- 4H-SiC [P63mc, #186], complex of Al on the Si site and Al on the Si site, 4H polytype, charge 0, spin 1, on the quasi-cubic site of Si and the quasi-cubic site of Si, about Cs symmetry: PBEsol on HSE06 geometries (remark: such values missed their lab check; the ground state is unsure; probably depends on the cell's size; not corrected for spin contamination; values under 150 MHz may be the supercell's) axial ZFS DSS from the spin-spin interaction alone 1059 MHz, unsigned ZFS E value (electron spin dipolar term only) 56 MHz
- cubic diamond (C), Ge–vacancy pair, charge 0, spin 1, about D3d symmetry: DD-PBE0 on HSE06 geometries (remark: such values missed their lab check; not corrected for spin contamination) axial ZFS DSS from the spin-spin interaction alone 1092 MHz, unsigned ZFS E value (electron spin dipolar term only) 0.00 MHz